[r²SCAN] Hf3GaCN (P-3m1): lightness (L*) = 78, CIELAB a* (+ red, − green) = -1, CIELAB b* = 2, chroma in the CIE L*a*b* colour space = 2
[r2SCAN+rVV10 shifted to the HSE06 gap] Tl5PS4Cl2 (Amm2): static index of refraction (electronic only) = 2.44, optical dielectric constant = 5.96, refractive index at 589 nm = 2.65, optical birefringence (λ → ∞) = 0.140, double refraction for 589 nm light = 0.228, direct absorption edge (α = 1 μm⁻¹) = 2.47 eV
[r²SCAN] Co5In6 (Immm): bulk modulus = 99 GPa
[r²SCAN] Rh-Ag-Sn compound Rh2AgSn4 (R-3m): distance between the nearest rhodium and tin atoms = 2.67 Å, distance between the nearest rhodium and silver atoms = 2.78 Å